Simulation summary

β-Ga₂O₃ (010) surface without adsorbates, Cl atom (bonded to Ga of the surface) of reacted SiH2Cl2 (split into SiH2 (on O) and 2 × Cl (on Ga)), 0.73 nm⁻² coverage by r2SCAN+rVV10 (remark: the surface is metastable, as it has a lower form; other products may be lower) => Cl(adsorbate)-Ga(surface) bond distance 2.14 angstrom, vertical position with respect to the top non-H surface atom prior to adsorption 2.0 angstrom